α-cristobalite SiO₂(101) with a single-silanol density of 4.9 nm⁻², band of the umbrella of CH3 bonded to Si (2 modes per cell) at the reacting site after the step O-H* + SiMe3(OEt) → O-SiMe2(OEt)* + CH4, cell covering 1.6 square nanometres by rev-vdW-DF2 (remark: such values missed their lab check in r2SCAN+rVV10; the product may have lower forms) -> intensity-weighted average harmonic wavenumber 1250 cm⁻¹